{"formula": "ZrHf2S2Se4", "sg": "C2/m", "xc": "rVV10", "lowest optical phonon at the zone centre (negative if imaginary) [cm⁻¹]": 52.78}
{"formula": "Li2MgCl2Br2", "sg": "Cmmm", "xc": "DFT-HSE06", "lowest optical phonon at the zone centre (negative if imaginary) [cm⁻¹]": 66.12}
{"formula": "Mo2WRu3Ni6", "sg": "C2/m", "case": "(001) plane strained biaxially by -1.2%", "xc": "DFT-PBEsol", "lowest optical phonon at the zone centre (negative if imaginary) [cm⁻¹]": 89.57}
{"formula": "tetragonal SrCuO2", "case": "+1.6% biaxial strain in (001), no Poisson relaxation", "xc": "DFT-HSE06", "lowest optical phonon at the zone centre (negative if imaginary) [cm⁻¹]": 140.3}
{"formula": "Ti2NbSn", "sg": "Fm-3m", "xc": "DFT-PBEsol", "lowest optical phonon at the zone centre (negative if imaginary) [cm⁻¹]": 155.3, "electron-phonon coupling constant λ": 0.388, "electrons' mean free path at 300 K [nm]": 3.906}
{"formula": "HfMo2C3", "sg": "P-3m1", "xc": "DFT-PBEsol", "lowest optical phonon at the zone centre (negative if imaginary) [cm⁻¹]": 79.00}
{"formula": "Zn2GaNO2", "sg": "Cmc21", "xc": "DFT-HSE06", "lowest optical phonon at the zone centre (negative if imaginary) [cm⁻¹]": 111.0}
{"formula": "SrMgPtGe2", "sg": "I-4m2", "case": "(001) plane strained biaxially by +0.75%", "xc": "DFT-r2SCAN", "lowest optical phonon at the zone centre (negative if imaginary) [cm⁻¹]": 68.36}